Simulation summary

| Compound | Space group | Case | Functional | Result |
|---|---|---|---|---|
| CuAu-I ordered InGaAs2 | P-4m2 | - | r²SCAN+rVV10 and r²SCAN | maximum thickness-shear electromechanical coupling coefficient k² 0.4 %; largest thin-film piezoelectric coefficient e_31,f 0.18 C m⁻²; highest figure of merit for piezoelectric energy harvesting 0.2 GPa |
| orthorhombic MgBa3Ge2 | Ibam, orthorhombic | n-type conduction | HSE06 with spin–orbit coupling | peak relaxation-time-normalized power factor at 300 K 10 ×10¹⁰ W/(m K² s); peak relaxation-time-normalized power factor at 600 K 25 ×10¹⁰ W/(m K² s); peak relaxation-time-normalized power factor at 900 K 37 ×10¹⁰ W/(m K² s) |